- monolayer MoS2, after adsorbing 5.7 F per nm², 1.40 nm² cell: r2SCAN+rVV10 (remark: a rebuilt layer, which a real surface needn't reach; from a provisional projection; its electronic state is in doubt) mean Mo–S back-bond ICOHP on the unmodified surface (bonds that stay intact, surface Mo later lifted and bonded to 5 added F) -3.46 eV, post-modification average ICOHP of the intact back-bonds to S from a raised surface Mo coordinated to 5 added F -1.79 eV